Calculated properties

Ti3Pt (Pm-3n), (321) surface by r2SCAN meta-GGA → surface energy 2.26 J/m2
Li$_{4}$TiS$_{4}$ (I$\bar{4}$2m), (001)-oriented surface by r2SCAN meta-GGA → surface energy 0.33 J/m2
La$_{3}$YO$_{6}$ (R$\bar{3}$), (11$\bar{2}$3)-oriented surface by r2SCAN meta-GGA → surface energy 1.03 J/m2
omega-Zr, (11$\bar{2}$0)-oriented surface by r2SCAN meta-GGA → surface energy 1.85 J/m2; vs measured: Zr (α (hcp), P63/mmc): mean surface energy 1.9 J/m²
Na$_{6}$Zn(SO$_{4}$)$_{4}$·2H$_{2}$O (P$\bar{1}$), (010)-oriented surface by r2SCAN+rVV10 → surface energy 0.38 J/m2
Na$_{3}$BeH$_{5}$ (I4/mcm), (100)-oriented surface by r2SCAN meta-GGA → surface energy 0.34 J/m2
KInSe2 (I4/mcm), (100) surface by r2SCAN+rVV10 → surface energy 0.35 J/m2
ZnAsP (I2$_{1}$2$_{1}$2$_{1}$), (011)-oriented surface by r2SCAN meta-GGA → surface energy 0.76 J/m2
MgNi$_{4}$As$_{2}$ (P4$_{2}$/mnm), (221)-oriented surface, no spin by r2SCAN meta-GGA → surface energy 1.25 J/m2
chalcopyrite ZnSnP$_{2}$, (112)-oriented surface by r2SCAN+rVV10 (remark: may be polar) → surface energy 1.15 J/m2
RbK2Au3Sb2 (0001) surface (R-3m, #166) by r2SCAN+rVV10 (remark: may be polar) → surface energy 0.46 J/m2
Ti$_{2}$Mn$_{3}$Si (P6$_{3}$/mmc), (11$\bar{2}$1)-oriented surface by r2SCAN meta-GGA → surface energy 2.20 J/m2
AgSn2Te3 (P-3m1), (0001) surface by r2SCAN meta-GGA → surface energy 0.36 J/m2
lambda-LaBO$_{3}$, (011)-oriented surface by r2SCAN meta-GGA → surface energy 0.95 J/m2
beta-Ca2SiO4 (P21/c), (10-1) surface by r2SCAN meta-GGA → surface energy 0.89 J/m2
ThMo$_{2}$Si$_{2}$C (P4/mmm), (100)-oriented surface by r2SCAN meta-GGA → surface energy 2.07 J/m2
Ca$_{3}$MgSi$_{2}$O$_{8}$ (P2$_{1}$/c), (10$\bar{2}$)-oriented surface by r2SCAN meta-GGA → surface energy 1.23 J/m2
Gd$_{3}$Pd$_{4}$Zn$_{4}$ (Immm), (100)-oriented surface by r2SCAN meta-GGA → surface energy 1.27 J/m2
Ba$_{3}$HfTa$_{4}$O$_{15}$ (Pc), (100)-oriented surface by r2SCAN meta-GGA → surface energy 1.10 J/m2
ZrFe5Si3 (P21/m), (21-2) surface by r2SCAN meta-GGA → surface energy 1.97 J/m2
Nd$_{11}$Cu$_{4}$In$_{9}$ (Cmmm), (110)-oriented surface by r2SCAN meta-GGA → surface energy 0.97 J/m2
calcite-type ScBO$_{3}$ (R$\bar{3}$c), (01$\bar{1}$2)-oriented surface by r2SCAN meta-GGA → surface energy 1.13 J/m2
MnFeGa (Pnma), (100)-oriented surface by r2SCAN meta-GGA → surface energy 1.67 J/m2
Cr$_{5}$Ga (P$\bar{3}$m1), (10$\bar{1}$3)-oriented surface by r2SCAN meta-GGA → surface energy 2.38 J/m2